Calculated properties

formula; symmetry; case; functional; remark; result
TaI5* + SiI3* -> TaI4* + SiI4* on Si-terminated TaSi2 (10-12); -; -; rev-vdW-DF2; "close to its periodic image, so may depend on the cell's size; a lower path, on which other bonds change too, may exist; the barrier may be far too high, as the path may not begin at the reactant's lowest pose; further bonds break past the saddle"; "d_TS(Ta-I), breaking bond 3.88 Å; d(I–Si) at the transition state for the incipient bond 2.85 Å; ν_imag of the transition state (magnitude, slab frozen) 57 cm⁻¹; net Bader charge on the adsorbate in the activated complex -0.79 e; ZPE correction to the forward barrier -0.01 eV"
the asymmetric 21.8° grain boundary (1 -5 3)/(1 -17 5) (Σ21) in fcc Cu; -; -; r2SCAN; not checked against measurements; excess energy of the grain boundary per unit area 0.79 J m⁻²
CH3Cl/Mo3Si(110) (Si-terminated); -; -; rev-vdW-DF2; this method missed its lab check on binding energies; "ΔG of adsorption at 200 °C and a pressure of 10 Pa, harmonic adsorbate model 0.59 eV; ΔG of adsorption at 300 °C and a pressure of 10 Pa, harmonic adsorbate model 0.80 eV; ΔG of adsorption at 400 °C and a pressure of 10 Pa, harmonic adsorbate model 1.02 eV"
amorphous SiO2 with 4.1 OH per 100 Å² of surface; -; "reaction [C4H10O3P]* + Mo(cht)(CO)3 → [C4H10O3P]Mo(cht)(CO)2* + CO (Mo(cht)(CO)3 = tricarbonyl(cycloheptatriene)molybdenum) at a full inhibitor layer of butylphosphonic acid (bound by BuPO3H2 + OH* → PC4H10O3* + H2O; 3.4 per nm²), less one molecule per cell,, A = 1.45 nm² per cell"; ωB97M-V//r2SCAN+rVV10; "not checked against measurements; one patch of a glass that a learned potential made; the slab has a lower form"; reaction energy from the separated reactants to the adsorbed products 0.04 eV
an O vacancy with added S near the interface of amorphous Al2O3 on amorphous InGaZnO4; -; 1.2 Å into the amorphous Al2O3 from interface 1; HISS; "one site in one model; a metastable level in HSE06; the same calculation in HSE06 missed its lab check"; "(+2/+1) charge transition level above the a-InGaZnO4 VBM 2.08 eV; (+1/0) charge transition level above the a-InGaZnO4 VBM 1.18 eV"
Si(100)-(2×1):H with one H on each dimer atom; -; "etch step (*Ge)2(*SiH)SiH + HCl(g) → (*Ge)2SiHCl + *SiH2 (HCl breaking the Si-Si dimer bond; Ge in place of two of the site's Si neighbours), surface area of 1.18 nm² per cell"; HSE06-D3(BJ)//r2SCAN+rVV10; not checked against measurements; "binding energy of the reactant on the surface before reaction (negative if bound) -0.18 eV; energy change from the separated reactants to the product -0.96 eV"
amorphous In2O3; -; "O atom (bonded to 3 In; 2.46 Å from the defect) at interstitial H (charge +1; as a hydroxyl; nearest metals In at 2.6 Å, In at 2.6 Å, In at 2.7 Å, In at 3.1 Å and In at 3.3 Å)"; r2SCAN; "such values missed their lab check; a learned potential made the glass"; "¹⁷O QCC (C_Q) 4.70 MHz; EFG asymmetry parameter η 0.65"
NiSi2; Fm-3m; randomly placed interstitial C atoms, 2.9 per 100 lattice sites; PBEsol; many defects may have changed form on relaxing; "minimum interatomic distance r_min for C-C pairs 2.90 Å; minimum interatomic distance r_min for C-Ni pairs 1.88 Å; minimum interatomic distance r_min for C-Si pairs 1.80 Å; minimum interatomic distance r_min for Ni-Ni pairs 2.69 Å; minimum interatomic distance r_min for Ni-Si pairs 2.14 Å; minimum interatomic distance r_min for Si-Si pairs 2.41 Å"
isolated neutral He–Cu atom pair; -; lowest-energy electronic state found; scalar-relativistic r2SCAN; -; "energy gap between the two lowest electronic configurations found at 0.25 Å 0.62 eV; energy gap between the two lowest electronic configurations found at 0.3 Å 0.71 eV; energy gap between the two lowest electronic configurations found at 0.35 Å 0.80 eV; energy gap between the two lowest electronic configurations found at 0.4 Å 0.89 eV; energy gap between the two lowest electronic configurations found at 0.45 Å 1 eV"
reaction HMe-amd* → Me-amd* + H* on Al/Rh-terminated RhAl(110); -; HMe-amd: N,N'-dimethylacetamidine, Me-amd: N,N'-dimethylacetamidinate; r2SCAN+rVV10//rev-vdW-DF2; not checked against measurements; surface reaction energy ΔE, each adsorbate in its own cell -0.56 eV
loss of one H atom from adsorbed CHNH2 to the surface, forming CHNH* and H*, on Si-terminated WSi2(112) in the tetragonal phase; -; -; optB88-vdW//rev-vdW-DF2; "the same calculation in rev-vdW-DF2 missed its lab check; the surface itself rearranges"; E_a from the adsorbed reactant 0.93 eV
hydroxylated monoclinic HfO2(-111), with 2.3 terminal OH, 2.3 bridging OH and 2.3 H2O per nm²; -; "surface Hf atom (bonded to 6 O; 2.1 Å below the surface's top heavy atom; one of 3 alike)"; HSE06 ΔSCF on r2SCAN+rVV10 geometries; "its lab check passed, but had no case like this; its calibration, in a metal, may not carry over; less sure for a transition metal in a compound"; Hf 4f7/2 core-electron binding energy (CEBE) relative to vacuum after calibration to a single measured line 21.13 eV
SiHCl2* → SiCl2* + H* on Rh(211); -; -; harmonic transition-state theory on optB88-vdW//rev-vdW-DF2; "the same calculation in rev-vdW-DF2 missed its lab check on barriers; the saddle is mainly another motion than the bond's breaking"; "log10 of the forward rate constant in s⁻¹ at 200 °C 9.6; log10 of the forward rate constant in s⁻¹ at 300 °C 10.1; log10 of the forward rate constant in s⁻¹ at 400 °C 10.5; log10(k_rev/s⁻¹) at 300 °C, per site at unit coverages 2.3"
the aqueous cleavage of the Si-O bond of SiF3-OSi(OH)3 (a cluster model of SiO2) by HF with HCl; -; 3 further explicit waters, etchant at 1 mol/L, its parts already together, associative path; ωB97M-V/SMD//B3LYP-D4; this method missed its lab check; "contribution of the gas-phase electronic energy to Δ‡G at T = 25 °C -13.3 kJ mol⁻¹; implicit solvation term in ΔG‡ (25 °C) -35.8 kJ mol⁻¹; zero-point vibrational energy (ZPVE) contribution to the Gibbs energy of activation at 25 °C 15.9 kJ mol⁻¹; thermal correction to ΔH‡ at 25 °C (ZPE not included) -2.6 kJ mol⁻¹; ΔG‡ − ΔH‡ at 25 °C (entropic term, −TΔS‡) 63.7 kJ mol⁻¹"
insertion reaction MoO2Cl2 + SiCl2 → MoO2(SiCl3)Cl in the gas phase; -; -; ωB97X-D3(BJ); a species has a lower, rearranged form; "reaction entropy change ΔS at 298 K and a pressure of 1 bar -163.2 J/(mol K); zero-point energy correction to the reaction enthalpy 5.0 kJ mol⁻¹"
F⁻ formation from gaseous C2F5I by electron-induced ion-pair dissociation, leaving CF3CFI⁺; -; parent molecule: pentafluoroiodoethane; PBE0-D3(BJ)//ωB97X-D3(BJ); not checked against measurements; thermodynamic threshold energy at 0 K 10.12 eV
gas-phase silylation Rh(EtCp)(chd) + SiH4 → Rh(SiH3)(chd) + EtCpH; -; EtCpH: 1-ethylcyclopentadiene, chd: 1,3-cyclohexadiene; ωB97X-D3(BJ); -; "length of the reacting Rh–C bond in the first reactant 2.21 Å; Mayer bond order of the reacting Rh-C bond in the first reactant 1.84; Hirshfeld charge q_Rh in reactant 1 0.33 e; internuclear distance of the reacting H–Si bond in the second reactant 1.48 Å; Mayer bond order of the second reactant's reacting hydrogen–silicon bond 0.96"
the gas-phase reaction Al(C2H5)2Cp → Al(C2H5)Cp + C2H5; -; -; ωB97M-V//PBE0-D3(BJ); not checked against measurements; reaction enthalpy Δ_rH at T = 298 K 309.1 kJ mol⁻¹
amorphous oxide of Ga and Zn in the atomic ratio 5:1; -; "Ga atom (bonded to 4 O; 3.81 Å from the defect) at interstitial H (charge -1; as a hydroxyl; nearest metals Ga at 2.3 Å, Zn at 2.8 Å, Ga at 3.0 Å, Ga at 3.1 Å and Ga at 3.1 Å)"; HSE06 on r2SCAN geometries; "such values missed their lab check; a learned potential made the glass; metals trap two of the electrons, and in HSE06 such forms are almost never as stable as charge +1"; ⁷¹Ga C_Q 12.6 MHz
amorphous In-Ga-Zn oxide (In:Ga:Zn = 4:1:1); -; "O atom (bonded to 3 In and 1 Zn; 2.91 Å from the defect) at interstitial H (charge -1; as H on metal; nearest metals In at 1.9 Å, Zn at 2.0 Å, In at 2.0 Å, Ga at 3.2 Å and In at 3.5 Å)"; r2SCAN; "such values missed their lab check; a learned potential made the glass; usually not the lowest form at this charge"; "¹⁷O QCC (C_Q) 3.08 MHz; EFG asymmetry parameter η 0.09"
dissociation of an isolated RuF4 molecule into RuF3 and F⁻ upon capture of a free electron; -; -; r2SCAN-D4//ωB97X-D3(BJ); not checked against measurements; thermodynamic threshold energy at 0 K 0.68 eV
amorphous Ta2O5 with 4.7 OH per 100 Å² of surface; -; reaction RuCp2 → Ru(C5H5)* + C5H5* (RuCp2 = bis(cyclopentadienyl)ruthenium), 10 Pa gas pressure, 1.27 nm² cell; transition-state theory on r2SCAN+rVV10; "this method missed its lab check on sticking probabilities; one patch of a glass that a learned potential made; the product can fall back, so it assumes a further step that takes 1 s; the saddle may be that of another motion; the slab has a lower form; with estimated vibrations"; "log10 of the site-normalised net rate (s⁻¹) at 150 °C, parallel reactions not considered -25.2; log10 of the site-normalised net rate (s⁻¹) at 250 °C, parallel reactions not considered -22.9; log10 of the site-normalised net rate (s⁻¹) at 350 °C, parallel reactions not considered -21.4; log10 of the site-normalised net rate (s⁻¹) at 450 °C, parallel reactions not considered -20.3"
bare amorphous InGaZnO4; -; "surface O atom (bonded to 3 Zn, and to Al of the adsorbate; 1.6 Å below the adsorbate-free surface's top heavy atom) beside intact adsorbed AlEt3, coverage 0.86 per nm²"; r2SCAN on r2SCAN+rVV10 geometries; "one small patch, and a learned potential made the glass; at best metastable, as a reacted form is lower"; "net Bader charge of the oxygen atom in the ground state -1.41 e; QTAIM charge of O in the presence of the core hole, including the hole's charge -0.87 e"
a-AlN; -; reaction Al-N + HF → Al-F + H-N of one molecule with one Al-N bond, at one 1.86 Å bond picked for a low product, with the attacked Al bonded to 4 N, and the leaving N to 4 Al at angles of 94°, 101° and 139° to the bond; rev-vdW-DF2 on r2SCAN+rVV10 geometries; "the same calculation in r2SCAN+rVV10 missed its lab check on reaction energies; a learned potential made the glass; other bonds change too; the search is unsure in glasses with a metal; the molecule falls apart with no barrier; the attacked bond doesn't fully break"; reaction energy ΔE referenced to the isolated molecule and the bare glass, negative if favorable -2.23 eV